Simulation summary

Calculations on Cs3Y2(NH2)9 (space group R-3c) with r2SCAN + SOC yield a r2SCAN gap with the coupling of 3.35 eV. With r²SCAN, we obtain for MnTi3S6 (space group R-3) a volume of 18.3 Å³ per atom. With r²SCAN, we obtain for lithium cerium germanide (Li2Ce2Ge3) (space group Cmcm) a states at the Fermi level of 0.32 per eV per atom. Calculations on C12H12CuN12 (space group C2/c) with r2SCAN+rVV10 yield a mean Bader basin volume (Cu) of 12.3 Å³, a mean Bader basin volume (C) of 9.1 Å³, a mean Bader basin volume (N) of 13.8 Å³ and a mean Bader basin volume (H) of 5.6 Å³. Calculations on lanthanum nickel germanide (La3NiGe3) (space group C2/m) with r²SCAN yield a field gradient Vzz (Ni) of -1.15 ×10²¹ V/m², a field gradient's asymmetry (Ni) of 0.90, a quadrupole coupling size (Ni) of 4.52 MHz and a highest NQR line (Ni) of 2.55 MHz. With r2SCAN+rVV10, we obtain for silver hafnium telluride (Ag2HfTe3) (space group C2/m) an energy above hull of 23 meV/atom, a cohesive energy of 3.93 eV/atom, a density of 7.82 g/cm³ and a formation energy with spin-orbit coupling of -0.502 eV/atom. Calculations on bismuth chromium oxide (Bi6CrO12) (space group R-3) with r²SCAN yield a distance to the next valence band of 0.00 eV. With r2SCAN+rVV10, we obtain for TeSe (space group I4/m) a volume of 29.6 Å³ per atom. With r2SCAN+U, we obtain for cesium hexabromouranate(IV) (Cs2UBr6) (space group Fm-3m) a mean Bader charge (Cs) of 0.88 e, a mean Bader charge (U) of 2.24 e and a mean Bader charge (Br) of -0.67 e. With r2SCAN+U, we obtain for strontium lanthanum iron oxide (Sr2LaFe3O9) (space group P-3m1) a field gradient Vzz (Sr) of 1.23 ×10²¹ V/m², a field gradient's asymmetry (Sr) of 0.00, a quadrupole coupling size (Sr) of 9.11 MHz, a highest NQR line (Sr) of 1.52 MHz, a field gradient Vzz (La) of -4.16 ×10²¹ V/m² and a field gradient's asymmetry (La) of 0.00. With r²SCAN, we obtain for the Au-Zn compound Au4Zn5 (space group I4/mmm) a resistivity times mean free path along worst axis of 9.72 ×10⁻¹⁶ Ω m². Calculations on CsRbSiSeS2 (space group C2/m) with r2SCAN+rVV10 yield an electron density of states mass of 1.4 m_e, an effective density of conduction states at 300 K of 4.2e+19 per cm³, a distance to the next conduction band of 0.57 eV, a hole mass of 3.5 m_e, a hole density of states mass of 3.3 m_e and an effective density of valence states at 300 K of 1.5e+20 per cm³. With r²SCAN, we obtain for barium iridium phosphide (BaIrP) (space group Cmce) a permittivity at 633 nm (ε1) of 8.2 and a permittivity at 633 nm (ε2) of 14. With r2SCAN+rVV10, we obtain for CsK3Ag2Sb2 (space group Pm) a mean Bader charge (Cs) of 0.66 e, a mean Bader charge (K) of 0.75 e, a mean Bader charge (Ag) of -0.33 e and a mean Bader charge (Sb) of -1.13 e. With r2SCAN+U, we obtain for barium ytterbium cobalt oxide (BaYb2CoO5) (space group Pnma) a hole mass (along a) of 0.94 m_e and a hole mass (along b) of 1.8 m_e. Calculations on cesium uranium vanadium oxide (Cs4U2V2O13) (space group Pmmn) with HSE yield a calculated least direct gap of 3.96 eV, a calculated band gap with spin-orbit coupling of 3.42 eV and a calculated least direct gap with spin-orbit coupling of 3.42 eV. With r²SCAN, we obtain for molybdenum germanide (Mo5Ge3) (space group I4/mcm) a mean Bader basin volume (Mo) of 14.9 Å³ and a mean Bader basin volume (Ge) of 15.2 Å³. With r²SCAN, we obtain for RuPtAg (space group P4/nmm) a plasma frequency of 6.33 eV, a rms Fermi velocity of 6.08 ×10⁵ m/s, a resistivity times mean free path of 7.77 ×10⁻¹⁶ Ω m², a lowest plasma frequency of 3.93 eV, a highest plasma frequency of 7.24 eV and a resistivity times mean free path along best axis of 5.99 ×10⁻¹⁶ Ω m². Calculations on strontium silver zinc silicide (Sr2AgZn4Si3) (space group P-4m2) with r²SCAN yield a volume of 19.4 Å³ per atom. Calculations on the Cr-Rh-Pt compound Cr2Rh3Pt4 (space group C2/m) with r²SCAN yield a mean Bader charge (Cr) of 1.12 e, a mean Bader charge (Rh) of -0.08 e and a mean Bader charge (Pt) of -0.50 e. With r2SCAN+rVV10, we obtain for potassium gold thallium oxide (K2AuTlO) (space group P21/m) an electrons per atom (filled shells, Tl 6p) of 1.3, a band centre from the valence band top (filled shells, Tl 6p) of -3.15 eV, an electrons per atom (filled shells, O 2p) of 5.1 and a band centre from the valence band top (filled shells, O 2p) of -2.03 eV. With r²SCAN, we obtain for SrCa5 (space group Amm2) a resistivity times mean free path along worst axis of 98.9 ×10⁻¹⁶ Ω m² and a spin polarisation of current of -48 %. Calculations on sodium thallium terbium chloride (Na2TlTbCl6) (space group R3) with r2SCAN+rVV10 yield a distance to the next valence band of 0.78 eV. Calculations on Sc3Cu4Si4 (space group Immm) with r²SCAN yield a reflectance (450 nm) of 42 %, a reflectance (550 nm) of 42 %, a reflectance (633 nm) of 48 % and a reflectance (650 nm) of 50 %.